| compound | symmetry | system | method | result |
|---|---|---|---|---|
| Hf<sub>2</sub>Se | - | (0001)-oriented slab, about 12 Å thick, with tin in place of the outermost hafnium | HSE06 | near-Fermi-level density of states (DOS, window half-width ≈ 0.2 eV) 0.283 states/eV per atom |
| trigonal Co<sub>2</sub>GaGe<sub>2</sub> | P-3m1 | - | PBEsol | near-Fermi-level density of states (DOS, window half-width ≈ 0.2 eV) 0.339 states/eV per atom; arithmetic mean of the Voigt and Reuss shear moduli 65.66 GPa; Hill-averaged Young's modulus 172.6 GPa; C<sub>11</sub> 221.9 GPa; C<sub>12</sub> 99.39 GPa; C<sub>13</sub> 109.2 GPa |